Simulation summary

delta-Al$_{3}$Ni$_{2}$; r²SCAN; volume: 13.5 Å3/atom
GaAl2Te3 (C2/m); PBEsol+D3(BJ); volume: 28.3 Å3/atom